thermal ALD of Rh on Rh(111) from Rh(EtCp)(CO)2, then H2O2, doses: 10 Pa for 2 s then 100 Pa for 10 s, with 5 s purges by a mean-field microkinetic model on r²SCAN+rVV10//rev-vdW-DF2 (worse than guessing on published processes) (remark: this model missed its lab check; the model has no sink for the precursor's carbon, so any that stays limits growth; no sign that the precursor is stable; the slab's lower magnetic state isn't used) => maximum deposition temperature within the ALD window, scanned from 50 to 400 °C 400 °C
plasma-free ALD of Ru metal on Ru(0001) with [RuCl2(CO)3]2 and N2H4, doses: 10 Pa for 2 s then 100 Pa for 10 s, with 5 s purges by a mean-field microkinetic model on optB88-vdW//rev-vdW-DF2 (worse than guessing on published processes) (remark: this model missed its lab check; depends on steps whose barriers are unknown; the model has no sink for the precursor's carbon, so any that stays limits growth; no sign that the precursor is stable) => maximum deposition temperature within the ALD window, scanned from 50 to 400 °C 300 °C